First-principles data

1. ordered GaTa₀.₁₂₅Nb₀.₈₇₅O₄(201̄) (#8): DFT (r2SCAN) surface energy σ 0.75 J/m2